First-principles data

We ran DD-PBE0 on HSE06 geometries on a defect pair of Ca at the Hf position and H in an interstitial position in baddeleyite-type HfO₂ (charge 0, spin 1/2, about C1 symmetry, nucleus: Ca with 1 H at 2.18 Å and 7 O at 2.21 to 2.48 Å, part of the defect, 2.48 Å from the atom with the most spin) (remark: this charge is never the stable one; the sign means little, as η is near 1) and found that its eQV_zz/h for ⁴³Ca is -1.55 MHz.
We ran r²SCAN on a defect pair of N at the As position and Se at the As position in zinc-blende GaAs in F4̄3m, no. 216 (charge +1, Cs symmetry, local vibrational mode: the highest of 3) and found that its harmonic ¹⁴N → ¹⁵N isotope shift for the defect N atom is -15.1 cm-1.
We ran LAK ΔSCF on r2SCAN geometries on the O atom (of those within 4 Å) whose 1s level changes most at an O vacancy holding two H (charge 0) in a-In-Zn-O (cation ratio In:Zn = 1:1) (remark: not checked against measurements; a learned potential made the glass; some sites aren't minima in HSE06; some sites include a lasting rearrangement of the glass) and found that its mean O 1s core-level binding-energy shift over 7 sites (relative to the O mean in the defect-free film) is 0.01 eV, its Eb(O 1s, lowest of 7 sites) − Eb(O 1s, defect-free film mean) is -0.19 eV, its shift in O 1s core-electron binding energy (ΔCEBE) from the O average of the film without defects, maximum of 7 sites is 0.41 eV and its 1σ of the O 1s CLS (N = 7 sites) is 0.20 eV.
When N(CH₃)₃* on Al/Ru-terminated RuAl(110) (periodic surface cell of 1.01 square nanometres) is calculated with rev-vdW-DF2 (remark: not checked against measurements), the average binding energy per adsorbate at 1.0 per nm², with negative meaning bound is -1.11 eV and the average binding energy per adsorbate at 2.0 per nm², with negative meaning bound is -1.05 eV.